Compound; Case; Method; Sc-Cl bond order (Wiberg); Wiberg bond index (WBI) between Sc and the hydroxo ligand; Smallest Wiberg bond order among the Sc–OH2 bonds; Highest WBI among the Sc–H2O bonds
aqueous [ScCl(OH)(H2O)4]⁺; octahedral, singlet; ωB97M-V/SMD//B3LYP-D4 with no outer waters; 0.74; 0.90; 0.28; 0.35